formula, space group, system, functional, result
Co4NiRu, #12, fixed RuIrCo4 cell, HSE03, mean density of states in a window of roughly ±0.2 eV centred on E_F 0.379 states/eV per atom; DOS spin polarization near E_F -42.80 %; maximum atom-resolved spin moment 2.285 μB
niobium monosulfide (NbS), #187, -, optB86b-vdW, mean density of states in a window of roughly ±0.2 eV centred on E_F 0.636 states/eV per atom; average v_F 5.526 10⁵ m/s
Al2WZn, #119, -, vdW-DF-cx, mean density of states in a window of roughly ±0.2 eV centred on E_F 0.133 states/eV per atom; ΔE relative to I4/mmm 34.03 meV per atom
FeIn3Ir4, #123, under biaxial strain of -1.2% in the (001) plane, DFT-HSE06, mean density of states in a window of roughly ±0.2 eV centred on E_F 0.250 states/eV per atom; DOS spin polarization near E_F -14.38 %; maximum atom-resolved spin moment 3.747 μB